Calculated properties

formula, symmetry, system, theory, remark, result
Bi1 Ca2 Rb2 Sb1, "P4mm, no. 99", "uniaxially strained by +3% along [100], zero transverse strain", DFT (r2SCAN), -, mean nearest-neighbour distance 3.393 Å; minimum first-shell distance around Rb 3.792 Å; maximum distance from Rb to its first-shell neighbors 4.785 Å
Hg1 W3, "Pm-3n, no. 223", in the Ta3Hg lattice, DFT (PBEsol), without LO-TO splitting, highest optical phonon frequency at Γ 147 cm^-1